Formula; Symmetry; Case; Theory; Result
TaSn3S4Se4; P2/m; I-for-Se substitution (I(Se)) (next to 3 Sn), site fraction 1/8; rVV10; substitution energy -0.33 eV
double perovskite Ba2YSbO6; -; Mo-for-Sb substitution (Mo(Sb)), site fraction 1/4; r2SCAN; "cell parameter a 8.427 angstrom; avg. dopant–NN distance (6 neighbors) 1.975 angstrom; change in cell volume per atom -0.242 %"
purple plague (gold dialuminide); -; Na-for-Al substitution (Na(Al)), 6.25% Na-doped; TM; D(E) averaged from about 0.4 eV below to about 0.4 eV above EF 0.326 states/eV per atom
ZrTe (zirconium monotelluride); P-6m2; Ca-for-Zr substitution (Ca(Zr)), site fraction 1/18; r2SCAN; "cell parameter a 3.826 angstrom; c 3.880 angstrom; avg. dopant–NN distance (6 neighbors) 2.992 angstrom; change in cell volume per atom 1.349 %"